Computed values

ThAgSbO (space group P4/nmm) was studied in r2SCAN, where its bulk modulus B_0 equals 101 GPa.